DFT results

Crystal	System	Functional	Outward normal displacement of Ga at t = 14.65 fs [angstrom]	Outward normal displacement of Ga at t = 27.32 fs [angstrom]	Outward normal displacement of Ga at t = 44.29 fs [angstrom]	Outward normal displacement of Ga at t = 62.57 fs [angstrom]	Outward normal displacement of Ga at t = 78.45 fs [angstrom]	Outward normal displacement of Ga at t = 98.88 fs [angstrom]
pristine GaSb(110)	recoil ejection of Ga from the surface, kick along the outward normal to the Ga atom, which has 3 Ga-Sb bonds to the surface and lies 0.77 Å below the highest atom, 1.58 nm² cell at 0 K, one trajectory after a recoil of 5.505 eV	r2SCAN molecular dynamics	0.56	1.00	1.54	2.07	2.51	3.04